According to a mean-field microkinetic model on RPBE//rev-vdW-DF2 (worse than guessing on published processes), thermal ALD of CuAl2 on Al/Cu-terminated θ-CuAl2(101) from Cu(hfac)2, then AlH3(N(CH3)3) (doses: 10 Pa for 2 s then 100 Pa for 10 s, with 5 s purges, hfac: hexafluoroacetylacetonate) (remark: this model missed its lab check; the precursor already loosens a ligand as it lands; the model has no sink for the precursor's carbon, so any that stays limits growth; saturation is unsure, as dense layers rebuild the surface; the cycles deposit an excess of the co-reactant's metal, off the film's composition, with solid Al2O3 favoured; the co-reactant alone keeps depositing its own metal; not yet steady) has a net per-cycle Al growth at 300 °C of 1800 atoms/nm² and a net per-cycle Cu growth at 300 °C of 0.34 atoms/nm².
According to a mean-field microkinetic model on rev-vdW-DF2 (worse than guessing on published processes), three-step thermal RhAl ALD on the Al/Rh-terminated (110) face of RhAl with [RhCl(CO)2]2, Al(CH3)2Cl and H2 pulsed in that order (doses: 10 Pa for 2 s then 100 Pa for 10 s then 100 Pa for 10 s, with 5 s purges) (remark: this model missed its lab check; growth from the precursor alone may be false; the model has no sink for the precursor's carbon, so any that stays limits growth; unlimited, CVD-like growth from an endless supply of gas; the amount may depend on the film's assumed reach) has a net per-cycle Al growth at 400 °C of 200 atoms/nm² and a net per-cycle Rh growth at 400 °C of 200 atoms/nm².
At the level of a mean-field microkinetic model on optB88-vdW//rev-vdW-DF2 (worse than guessing on published processes), thermal ALD of CuAl on Al/Cu-terminated η2-CuAl(001) (axes b < c < a) from Cu(dmap)2, then AlH(CH3)2 (doses: 10 Pa for 2 s then 100 Pa for 10 s, with 5 s purges, dmap: 1-dimethylamino-2-propoxide) (remark: this model missed its lab check; growth from the precursor alone may be false; the precursor already loosens a ligand as it lands; the model has no sink for the precursor's carbon, so any that stays limits growth; saturation is unsure, as dense layers rebuild the surface; unlimited, CVD-like growth from an endless supply of gas, off the film's composition, with solid C favoured; the co-reactant alone keeps depositing its own metal) shows a net per-cycle Al growth at 400 °C of 2.2e+06 atoms/nm² and a net per-cycle Cu growth at 400 °C of 780 atoms/nm².
According to a mean-field microkinetic model on rev-vdW-DF2 (worse than guessing on published processes), thermal ALD of Al3Ta on Al-terminated Al3Ta(110) from Ta(CH3O)5, then Al(CH3CH(CH2)CH3)3 (doses: 10 Pa for 2 s then 100 Pa for 10 s, with 5 s purges) (remark: this model missed its lab check; the model has no sink for the precursor's carbon, so any that stays limits growth; saturation is unsure, as dense layers rebuild the surface; by-products leave only because the model's crowding weakens their binding; the cycles deposit an excess of the co-reactant's metal, with solid Al2O3 favoured; the co-reactant alone keeps depositing its own metal) has a net per-cycle Al growth at 400 °C of 16 atoms/nm².
At the level of a mean-field microkinetic model on rev-vdW-DF2 (worse than guessing on published processes), thermal ALD of RuAl on Al-terminated RuAl(100) from Ru(EtCp)2, then Al(CH3)3 (doses: 10 Pa for 2 s then 100 Pa for 10 s, with 5 s purges) (remark: this model missed its lab check; depends on steps whose barriers are unknown; the model has no sink for the precursor's carbon, so any that stays limits growth; the cycles deposit an excess of the co-reactant's metal, with solid C favoured; the co-reactant alone keeps depositing its own metal) shows a net per-cycle Al growth at 400 °C of 3.7 atoms/nm².
According to a mean-field microkinetic model on rev-vdW-DF2 (worse than guessing on published processes), the Ti(N(CH3)2)4/Al(CH3)3/H2 thermal ALD sequence for TiAl on the Al-terminated γ-TiAl(110) surface (doses: 10 Pa for 2 s then 100 Pa for 10 s then 100 Pa for 10 s, with 5 s purges) (remark: this model missed its lab check; the model has no sink for the precursor's carbon, so any that stays limits growth; saturation is unsure, as dense layers rebuild the surface; no growth of TiAl, with solid C favoured; that may be false, as this functional puts deposition too far uphill; not yet steady) has a net per-cycle Al growth at 400 °C of 0.18 atoms/nm².